First-principles data

SnPBr in #156 was studied in optB88-vdW, where its effective mass of electrons equals 0.51 m_e.

Within PBE+U, ordered CuTe0.5Se0.5 in #187 is found to have a mean atomic volume of 19 Å^3/atom.

Within DFT-LDA, MnAgAl2 in #123 is found to have a computed band-gap energy of 0.0 eV.

Within GGA-PBE, SrCa2Cr6Ge6 in #71 is found to have a mean atomic volume of 19 Å^3/atom.

Within GGA-PBEsol, ordered AlP0.25As0.75 in #38 ((001) plane strained biaxially by -0.8%) is found to have a ΔE vs. the undeformed cell of 1.034 meV/atom and a ⟨σ_∥⟩ (tension positive) of -0.913 GPa.

ordered Cs0.25Rb0.75H in #221 (uniaxially strained by +1.5% along [110], zero transverse strain) was studied in HSE06@PBE, where its computed minimum vertical band gap equals 3.367 eV.

Within HSEsol, a two-dimensional crystal of SbNbC2 (remark: doubtful) is found to have an EA of 5.2 eV.

Within MACE-MPA-0 (machine-learned potential), Fe7Pt in #229 is found to have a mean atomic volume of 13 Å^3/atom.